Simulation summary

When HfO2:Gd (6.25 cat%) in the monoclinic P21/c phase with compensating V_O on 1.56% of sites (clamped to the polar phase's (001) plane at -2% biaxial strain, in its own lowest orientation, one quasi-random Hf30Gd2O63 cell) is calculated with r2SCAN+rVV10, the effective coordination number of gadolinium is 6.7, the average bond length l_av of Gd is 2.267 Å, the effective coordination number of hafnium is 6.5, the average bond length l_av of Hf is 2.104 Å, the effective coordination number of oxygen is 3.4 and the average bond length l_av of O is 2.110 Å.